Computed values

| formula | space group | case | method | remark | result |
|---|---|---|---|---|---|
| Al3Zr (zirconium trialuminide) | No. 139 | F substituting for Al in an off-center position, Al 4c site, D0_23 structure | r²SCAN | not checked against measurements | formation energy relative to the most stable F site in the extreme Al-rich limit, where a native defect has zero formation energy 2.51 eV; formation energy relative to the most stable F site in the extreme Zr-rich limit, where a native defect has zero formation energy 0.27 eV; relative formation energy of F (most stable site = 0) at chemical potentials midway between the two limits 0.74 eV |
| CaCu2Si2 | No. 139 | geometry optimized at the r²SCAN level | LAK | - | average Fermi velocity 8.71 ×10⁵ m/s |
| a-Si3N4 with an areal density of 4.3 per nm² for NH2 and 4.3 per nm² for NH | - | (ethylcyclopentadienyl)(pyrrolyl)ruthenium adsorbed on a full inhibitor layer of acetylacetone (enol) (bound by Hacac + NH2* → C5H7O2* + NH3; 3.4 per nm²), 1.16 nm² supercell | rev-vdW-DF2//r2SCAN+rVV10 | not checked against measurements; one patch of a glass that a learned potential made; the slab has a lower form | adsorption energy of the intact molecule, negative when bound -0.64 eV |
| CH3CH2CH(ads) on Co(0001) | - | - | RPBE//rev-vdW-DF2 | the same calculation in rev-vdW-DF2 missed its lab check | E_form using CH4 gas and H2 gas as references 3.01 eV |
| low-density amorphous InGaZnO4 (5.24 g/cm³) | - | O atom (neighbours Ga at 1.84 Å (which has 4 O), Ga at 1.85 Å (4 O), In at 2.16 Å (5 O); 2.94 Å from the defect) at an O vacancy (charge 0; the missing O was bonded to 2 Ga and 1 Zn; nearest metals Zn at 1.4 Å, Ga at 1.7 Å, Ga at 2.8 Å, Ga at 3.6 Å and In at 3.7 Å) | HSE06 ΔSCF on r2SCAN geometries | not checked against measurements; a learned potential made the glass | O 1s core-level binding energy shift relative to the O average in the defect-free film 0.69 eV |
| HfZrO4 | Pc | Sc on Hf's site next to interstitial H, polar orthorhombic phase, Hf and Zr in alternate (001) planes, charge +1, C1 symmetry, local vibrational mode: the 2nd highest of 3, a bend or wag of H across its bond to O | PBEsol at r2SCAN's lattice | - | harmonic vibrational frequency 949 1/cm |
| gaseous Ru(allyl)Br⁻ | - | doublet, anion of: (allyl)bromoruthenium | ωB97X-D3(BJ) | - | shortest Ru–C bond length (central atom to ligand) 2.040 Å; maximum centre-to-ligand Ru–C distance 2.083 Å; distance between the ruthenium and bromine atoms 2.503 Å; Br-Ru-allyl angle 177 degrees |
| h-boron nitride | No. 194 | molybdenum replacing boron | HSE | less sure for a partly filled d or f shell; the host's gap may be too narrow | E(+/2+) - E_VBM 0.41 eV; E_CBM - E(+/2+) 5.10 eV; E(0/+) - E_VBM 2.92 eV; E_CBM - E(0/+) 2.60 eV; E(-/0) - E_VBM 3.85 eV; E_CBM - E(-/0) 1.66 eV |
| hydrogenated amorphous SiC with 42 atomic percent hydrogen (simulated as Si40C44H60) | - | one N2 molecule, lowest-energy interstitial site of one cell, centre 2.46 Å from the nearest pristine host atom, shortest contact with the host N···H 2.40 Å | r2SCAN on r2SCAN+rVV10 geometries | not checked against measurements; the glass is a bond-switching model | incorporation energy E_inc (free-gas reference, negative means bound) 0.07 eV |
| alpha-Al2O3 | R-3c | C on Al's site next to a vacancy of Al, charge 0, spin 1, about C1 symmetry, nucleus: O with 3 Al at 1.87 to 1.99 Å, with the most spin | DD-PBE0 on HSE06 geometries | the ground state is unsure | isotropic hyperfine parameter a for ¹⁷O -29.7 MHz; ¹⁷O anisotropic HFCC A_aniso (A∥ = A_iso + 2A_aniso) -64.0 MHz; ¹⁷O quadrupolar coupling constant CQ -13.6 MHz; Voronoi spin population of the atom 0.829 electrons |
| gaseous Hhfac | - | name: hexafluoroacetylacetone (enol) | ωB97M-V//ωB97X-D3(BJ) | not checked against measurements | vertical first electron affinity 1.06 eV; VDE of the anion 2.04 eV |
| Rh(C2H4)(ads) on Rh(111) | - | - | RPBE//rev-vdW-DF2 | the same calculation in rev-vdW-DF2 missed its lab check | formation energy relative to Rh(s), CH4(g) and H2(g) 2.67 eV |